Simulation summary

According to r²SCAN, Ni₃Sn₂Sb₂ (C2/m) has an average nearest-neighbor distance at the 5-coordinate Sb site of 2.613 Å.
According to WC, Al₂TaNbO₈ (Cm) (-0.75% biaxial strain in the (001) plane) has a reciprocal of the direction-averaged inverse hole effective mass of 2.748 m_e, an energy relative to the unstrained structure of 1.605 meV atom⁻¹ and a mean biaxial stress (tension positive) of -2.984 GPa.